compound, case, method, remark, sublimation enthalpy at 298 K [kJ/mol]
sublimation Sn3(Me)6S3(s) → Sn3(Me)6S3(g), "molecular solid, SG P43212, 4 f.u./primitive cell", rev-vdW-DF2, this method missed its lab check on differences between like compounds; this functional's sublimation energies depend on the pseudopotentials, 113.7
sublimation 1/2 Mg2(thd)2(dmamp)2(s) → MgC17H33NO3(g), "molecular solid, P-1, 1 f.u. per primitive cell", r2SCAN-D4//rev-vdW-DF2, the same calculation in rev-vdW-DF2 missed its lab check on differences between like compounds, 197.1